Compound	Symmetry	Method	Distance to the next valence band [eV]
Ra<sub>3</sub>HfSn<sub>2</sub>O<sub>9</sub>	P-3m1, trigonal	r2SCAN	0.00
Cs<sub>4</sub>RbCl<sub>5</sub>	Immm, orthorhombic	r2SCAN+rVV10	0.00
NaCdF<sub>3</sub>	R3c, rhombohedral	r2SCAN	0.00
Li2BaZrS4	I-42m	r2SCAN	0.31
BSe	R3m	r2SCAN+rVV10	0.58
Ce2YTiN5	Cmc21	r2SCAN	0.00
FrCeCl5	Immm	r2SCAN+U	0.14
Cs4TlI5	I4	r2SCAN+rVV10	0.39
YAcF<sub>6</sub>	P4<sub>2</sub>/m, tetragonal	r2SCAN	0.00
K2PbHgBr6	R3	r2SCAN+rVV10	0.68
K6O2BrCl	Cmmm	r2SCAN+rVV10	0.00
TlBi<sub>3</sub>F<sub>10</sub>	Fm-3m, cubic	r2SCAN	0.00
Rb<sub>3</sub>DySc<sub>2</sub>Te<sub>6</sub>	C2/m, monoclinic	r2SCAN+rVV10	0.00
KHgAsCl6	P312	r2SCAN+rVV10	0.36
Cs<sub>2</sub>CaBr<sub>3</sub>Cl	Immm, orthorhombic	r2SCAN+rVV10	0.00
Rb<sub>2</sub>CaCe<sub>2</sub>S<sub>6</sub>	C2/m, monoclinic	r2SCAN+rVV10	0.05
La2Ti3O9	I23	r2SCAN	0.00
Pb2CeCl8	#12	r2SCAN+rVV10	0.13
CeH2Cl6	#15	r2SCAN+rVV10	0.00
SrPa<sub>2</sub>S<sub>6</sub>	P-31m, trigonal	r2SCAN+rVV10	0.00
CsAgBrCl	P4/nmm, tetragonal	r2SCAN+rVV10	0.00
Lu<sub>3</sub>AlO<sub>6</sub>	R-3, rhombohedral	r2SCAN	0.03
ScH<sub>2</sub>Cl<sub>3</sub>	P6<sub>3</sub>/mmc, hexagonal	r2SCAN+rVV10	0.25
RbKCa<sub>2</sub>As<sub>2</sub>	P4mm, tetragonal	r2SCAN+rVV10	0.08